DFT results

rev-vdW-DF2 predicts that the reaction Rh(CH3)Cl2* + H* → RhCl2* + CH4* on Rh(111) (remark: this method puts whole depositions too far uphill) has a reaction energy (each species adsorbed separately) of -0.15 eV.
DFT-LDA predicts that perovskite-phase SrTiO₃ with 1 lanthanum and 1 sodium co-substituted for strontium in every 4 formula units (lowest arrangement found, stress-free, space group Amm2, pseudocubic axes a ≤ b ≤ c, single domain at 0 K and fixed strain) (remark: the same calculation in r2SCAN+rVV10 missed its lab check; a very soft mode makes the permittivity uncertain along one axis; functionals disagree over twofold along one direction; functionals disagree on how polar it is; the soft mode is very sensitive to the pseudopotentials; the cell is polar, so this may be a frozen ferroelectric's response; omits the quantum motion that keeps real SrTiO3 non-polar) has a mean static permittivity of 385, a static permittivity along a of 670, a static permittivity along b of 325 and a static permittivity along c of 163.
optB88-vdW//rev-vdW-DF2 gives the reaction W(OH)Cl4* → WCl4* + OH* on W(110) (remark: this method puts whole depositions too far uphill) a reaction energy (each species adsorbed separately) of -0.47 eV.
LDA on r2SCAN+rVV10 geometries predicts that a polar orthorhombic Hf₀.₅Zr₀.₅O₂(111) thin film (space group Pca2_1) with rhodium (111) top and bottom electrodes shorted together (6 cation planes thick, ordered alloy, fcc Rh strained to fit the film, abrupt single-domain model, polarization counted from cubic fluorite, polarized from bottom to top, with one O vacancy just above cation plane 5 from the bottom (by its place in the cubic fluorite), on a site that is fourfold in the bulk, one per 45 Å², neutral cell) (remark: not checked against measurements) has a vacancy formation energy (relative to O2 at 0 K, uncorrected) of 5.85 eV.
rev-vdW-DF2 gives the reaction Al(CH3)3* → Al(CH3)2* + CH3* on Al/Sc-terminated Al3Sc(111) (remark: this method missed its lab check) an activation barrier from the adsorbed reactant of 0.21 eV and an energy of the transition state relative to the gas-phase reactant of -0.86 eV.
r2SCAN+rVV10 gives N2 adsorbed on α-cristobalite SiO2(101) with 2.4 OSiMe3 and 2.4 OH per nm² (coverage 0.61 per nm², intact) (remark: one of several forms of this termination) a shortest hydrogen bond (O-H···N, from the surface's H to the acceptor) of 2.21 Å and a largest change in N-N bond length on adsorption of 0.000 Å.
harmonic transition-state theory on optB88-vdW//rev-vdW-DF2 gives the reaction SiHOC(CH3)(CHC(CH3)(O))* → acac* + SiH* on Cu(111) (acac: acetylacetonate) (remark: the same calculation in rev-vdW-DF2 missed its lab check on barriers) a log10 of the forward rate constant in s⁻¹ (200 °C) of 4.5, a log10 of the forward rate constant in s⁻¹ (300 °C) of 5.9, a log10 of the forward rate constant in s⁻¹ (400 °C) of 6.9 and a log10 of the backward rate constant in s⁻¹ (300 °C, per site at unit coverages) of 10.4.
DD-PBE0 on HSE06 geometries gives Ti incorporated on the Hf sublattice in ordered Hf₀.₅Zr₀.₅O₂ (Pc, no. 7) (polar orthorhombic phase, Hf and Zr in alternate (001) planes, charge -2, spin 1, about C1 symmetry, nucleus: Zr with 7 O at 2.05 to 2.34 Å, 3.38 Å from the atom with the most spin) (remark: hardly checked against measurements for such a metal; the isotropic part is numerically unsure by about 3 MHz; the isotropic part lacks core polarization) an isotropic ⁹¹Zr hyperfine coupling a of 2.01 MHz.
r2SCAN ΔSCF on r2SCAN+rVV10 geometries predicts that a surface Si atom (bonded to 3 Co and 2 Si, and to N of the adsorbate; level with the adsorbate-free surface's top heavy atom) beside reacted SiH(NMe2)3 (split into C6H18N3Si (on Co and Si) and H (on Co)) on clean Si-Co-Si trilayer-terminated CoSi₂(111) (coverage 0.91 per nm²) (remark: its lab check passed, but had no case like this; other products may be lower) has a core-level Si 2p3/2 binding energy (from the Fermi level, calibrated to one measured line) of 99.54 eV, a core-level Si 2p3/2 binding-energy shift (relative to the substrate's own line) of 0.15 eV, an initial-state part of the Si 2p3/2 shift (relative to the substrate's own line) of 0.18 eV and a final-state (screening) part of the Si 2p3/2 shift (relative to the substrate's own line) of -0.03 eV.
harmonic transition-state theory on rev-vdW-DF2 predicts that the reaction NiO(dmap)* → NiO* + dmap* on Ni(111) (dmap: 1-dimethylamino-2-propoxide) (remark: this method missed its lab check on barriers; the saddle has no imaginary mode on a rigid slab; DFT didn't follow the whole path) has a log10 of the forward rate constant in s⁻¹ (200 °C) of 0.3, a log10 of the forward rate constant in s⁻¹ (300 °C) of 2.4, a log10 of the forward rate constant in s⁻¹ (400 °C) of 3.9 and a log10 of the backward rate constant in s⁻¹ (300 °C, per site at unit coverages) of 8.2.
PBE0-D3(BJ)//ωB97X-D3(BJ) predicts that the homogeneous gas reaction in which TiF₄ and Zn(C₂H₅)₂ swap ligands to yield Ti(C₂H₅)F₃ and Zn(C₂H₅)F (remark: not checked against measurements) has a reaction enthalpy at 298 K of 63.4 kJ/mol.
HISS predicts that a Ga dangling bond (backed by three As) with added H near the interface of HfO2 on GaAs(110) (0.9 Å into the GaAs from interface 2, the lower (110) face of GaAs against HfO2) (remark: one site in one model; a lower structure may be missing; not checked against measurements) has a binding energy (positive if bound) relative to a free H atom (charge 0 before and after) of 3.15 eV, a binding energy (positive if bound) relative to a free H atom (Fermi level at the VBM of GaAs) of 1.83 eV, a binding energy (positive if bound) relative to a free H atom (Fermi level at mid-gap of GaAs) of 2.64 eV and a binding energy (positive if bound) relative to a free H atom (Fermi level at the CBM of GaAs) of 2.94 eV.
ωB97M-V//ωB97X-D3(BJ) predicts that the reactant complex of the gas-phase ligand exchange TiCpCl3 + BH3 → TiHCpCl2 + BH2Cl (singlet) (remark: not checked against measurements) has an enthalpy at 298 K relative to the separated reactants of -26.2 kJ/mol.
DFT-LDA predicts that wurtzite GaN with Be on 16.7% of the cation sites and Zr on 16.7% of the cation sites (stress-free, one quasi-random Ga32Be8Zr8N48 cell) (remark: the same calculation in r2SCAN+rVV10 missed its lab check) has an optical permittivity perpendicular to c of 6.37 and an optical permittivity along c of 6.53.
hybrid DFT (HSE06) predicts that Li at an interstitial site in wurtzite AlN (P6₃mc, no. 186) (charge +1) has an on-site force constant of Li (softest direction) of 7.2 eV/Å², an on-site force constant of Li (intermediate direction) of 10.7 eV/Å² and an on-site force constant of Li (stiffest direction) of 10.7 eV/Å².
optB88-vdW//r2SCAN+rVV10 gives the reaction [C2H3O2]* + Ru(tmm)(CO)3 → [C2H3O2]Ru(tmm)(CO)2* + CO (Ru(tmm)(CO)3 = tricarbonyl(trimethylenemethane)ruthenium) at a full inhibitor layer of acetic acid (bound by AcOH → C2H3O2* + H*; 3.2 per nm²), less one molecule per cell, on bare C54-TiSi2(001) (1.57 nm² cell) (remark: not checked against measurements; the slab has a lower form) a reaction energy (from the separated reactants to the adsorbed products) of 0.32 eV and a reaction energy (from the separated reactants to the separated products) of 0.26 eV.